Calculated properties

formula; symmetry; system; method; remark; result
YHfNb2Ge2; P4mm; -; PBEsol; -; "ħω_p (directional average) 3.675 eV; unscreened plasma energy in the basal plane 3.814 eV; ωp ∥ c 3.380 eV; (ρλ)_avg over directions 14.97 10⁻¹⁶ Ω m²; in-plane ρλ product 13.66 10⁻¹⁶ Ω m²; ρλ along the c-axis 18.50 10⁻¹⁶ Ω m²"
MgNa2SnSSe3; Cm; -; r2SCAN; -; mean bond length between the Na site and its 4 nearest neighbours 2.812 Å
ordered Ta1.75Nb0.25Mo; I4/mmm, #139; -; SevenNet-l3i5 (machine-learned potential); -; bulk modulus B0 201 GPa
SrH2Se2; C2/m, #12; -; AFQMC; -; cohesive energy of the solid 3.237 eV per atom
La2Ni3Ge; P-6m2, #187; -1% equibiaxial strain in (0001); r2SCAN; -; "DOS within ~0.2 eV of EF 0.674 states/eV per atom; strain-induced change in total energy 2.286 meV per atom; average in-plane stress (σxx + σyy)/2 (tensile > 0) -1.863 GPa"
AlBN2; P3m1, #156; +0.5% equibiaxial strain in (0001); r2SCAN; without LO-TO splitting; ω_max(Γ) 1022 1/cm
Cd3ZnS2Te2; R3m; -; Stillinger-Weber (force field); -; "Hill shear modulus 27.65 GPa; VRH-averaged elastic modulus E 70.79 GPa; elastic stiffness constant C11 88.88 GPa; elastic stiffness constant C12 33.75 GPa; elastic stiffness constant C13 34.13 GPa; elastic stiffness constant C33 102.6 GPa"
ScCoNiB2; I-4m2, #119; in the YCoNiB2 lattice; r2SCAN+rVV10; -; ρλ along the c-axis 8.963 10⁻¹⁶ Ω m²